Simulation summary

a shorted capacitor of polar (Pca21) Hf0.5Zr0.5O2 (111) between Pt(111) electrodes, 6 cation planes thick, ordered alloy, fcc Pt strained to fit the film, abrupt single-domain model, polarization counted from cubic fluorite, with Ta in place of all the outermost cations and 1/2 O added for each outermost cation at its top interface, polarized toward the top interface, at the interface that the polarization points away from by r2SCAN+rVV10 (remark: not checked against measurements; an electrode reconstructed) => number of contacts from film Zr to electrode Pt, normalized by interface area 8.8 per nm², smallest interatomic separation between film-side Zr and electrode-side Pt 3.08 Å, mean interfacial bond length between film Zr and electrode Pt 3.33 Å